Formula	Space group	Case	Theory	Remark	Volume per atom [Å³/atom]
Pd₃Ni₄ intermetallic	R3m	nonmagnetic calculation	PBEsol	-	12.3
normal spinel Mg₂TiO₄	-	at a pressure of 2.5 GPa	PET-OMAD-S (machine-learned potential)	-	10.3
Cd4S3Te	P3m1	-2.4% biaxial strain in the (0001) plane	vdW-DF-C09	-	26.6
BiSbTe₃	R3m	-	PBE+D3(BJ)	-	32.6
Si₂As₂O	I4/mmm	-	PBE	-	22.1
titanium molybdenum tin sulfide TiMo₂SnS₈	C2/m	[100] axis strained uniaxially by +1.5%	GFN1-xTB (tight binding)	doubtful: it relaxed to a cell whose proportions differ from the given one's by over 8%	19.6
Cr₂Tl intermetallic	I4/mmm	(001) plane strained biaxially by +1.5%	PET-MAD-S 1.6 (machine-learned potential)	-	15.4
Si7Ge3Sn4	Imm2	-	PBEsol	-	24.3